Calculated properties

rev-vdW-DF2 predicts that the reaction Ru(PhEt)(chd)* + O* → Ru(chd)* + cyclo[C(CH2CH3)(O)CHCHCHCHCH]* on Ru(0001) precovered with 7.5 O per nm² (1.59 nm² cell, PhEt: ethylbenzene, chd: 1,3-cyclohexadiene) (remark: this method missed its lab check on clean surfaces' barriers; only an estimate, as no saddle converged) has an activation barrier with respect to the separately adsorbed reactants of 2.13 eV.
RPBE//rev-vdW-DF2 predicts that the elementary step *MoO2Cl2 + *SiH3 → *MoO2Cl + *SiH3Cl on the Mo(321) surface (remark: only an estimate, as no saddle converged; further bonds break past the saddle) has an activation barrier with respect to the separately adsorbed reactants of 1.74 eV.